CaO$_{3}$Sn (space group No. 148), O-site N
functional: r²SCAN with HSE06 band edges
0–0 transition energy for hole capture starting from charge state -1: 2.75 eV
reorganization energy for hole capture by the q = -1 defect: 0.93 eV
mean phonon energy of the q → q + 1 hole-capture transition with q = -1: 54 meV
lower bound to the Huang-Rhys S factor for hole capture at a centre in charge state -1: 17.3
classical activation barrier to radiationless hole capture at a centre of charge -1: 0.89 eV
PL band maximum ħω_max for radiative capture of a VBM hole in charge state -1: 1.81 eV

Ir2GaBiS6 (space group P21/m, No. 11), Gd replacing Bi, optimal growth conditions for forming the defect
functional: r²SCAN with HSE06 band edges
ΔH$_{f}$ (E$_{F}$ = E$_{VBM}$ + E$_{g}$/2): 0.34 eV

AlCuP$_{2}$Se$_{6}$ (space group No. 146)
functional: GW (G0W0@r²SCAN)
calculated band gap E$_{g}$: 2.45 eV

ordered Mg$_{0.25}$Zn$_{0.75}$S (space group No. 6)
functional: r2SCAN
S rms displacement from equilibrium along a, ⟨u_a²⟩^(1/2), at 298 K: 0.093 Å
u$_{rms}$(S) along b at 298 K: 0.094 Å
square root of the c-axis mean-square displacement (MSD) of S at 298 K: 0.094 Å

Pm-3m Sr3BiN(110) on P21/m ZrSe3(001)
functional: r²SCAN+rVV10
interfacial dipole energy: -3.02 eV

rhombohedral AlLaO$_{3}$, O-site vacancy neighboring La-site Sr
functional: PBE0
remark: a level of Sr_La–v_O may be missing
complex binding energy ($\mathrm{Sr_{La}}^{-}$ + $\mathrm{V_{O}}^{2+}$ -> ($\mathrm{Sr_{La}}$–$\mathrm{V_{O}}$)$^{+}$, energy cost of separating the pair): 0.38 eV
complex binding energy ($\mathrm{Sr_{La}}^{-}$ + $\mathrm{V_{O}}^{+}$ -> ($\mathrm{Sr_{La}}$–$\mathrm{V_{O}}$)$^{0}$, energy cost of separating the pair): 0.17 eV
complex binding energy ($\mathrm{Sr_{La}}^{-}$ + $\mathrm{V_{O}}^{0}$ -> ($\mathrm{Sr_{La}}$–$\mathrm{V_{O}}$)$^{-}$, energy cost of separating the pair): -0.08 eV

LiZn(CO3)(OH) (space group Pmn21), at 300 K
functional: r2SCAN
v$_{median}$ of heat carriers along the axis of smallest κ: 2.0 km/s

Cs2K2IrO4 (space group C2/m), 193Ir Mössbauer spectrum
functional: r2SCAN
Mössbauer quadrupole splitting of iridium: 8.29 mm/s
EFG V$_{zz}$ (Ir): 53.7 ×10²¹ V/m²
EFG asymmetry parameter η at the Ir site: 0.01

MnSSeZn (space group No. 160)
functional: r2SCAN
per-axis rms displacement of Zn atoms from equilibrium at 298 K: 0.118 Å
per-axis rms displacement of Mn atoms from equilibrium at 298 K: 0.118 Å
per-axis rms displacement of Se atoms from equilibrium at 298 K: 0.104 Å
per-axis rms displacement of S atoms from equilibrium at 298 K: 0.110 Å

As$_{12}$Eu$_{11}$Zn$_{6}$ (space group No. 12)
functional: r²SCAN+U
Weiss constant θ: 25 K

Ba$_{3}$Ge$_{16}$Ir$_{4}$ (space group No. 139)
functional: r2SCAN
lowest bulk plasmon energy: 13.56 eV
hyperbolic spectral bandwidth Δ(ħω): 0.00 eV

Li$_{2}$Sn(OH)$_{6}$·2H$_{2}$O (space group No. 14), absolute temperature 300 K
functional: r²SCAN+rVV10
percent of heat-carrying phonon scattering due to four-phonon processes: 7
percentage contribution of tunneling to thermal conductivity: 6